DFT results

Q: What does GGA-PBEsol give for In4B4N4As3P (space group P3m1)?
A: The energy of mixing from InBNP and InBNAs in the P3m1 structure is -0.103 meV/atom.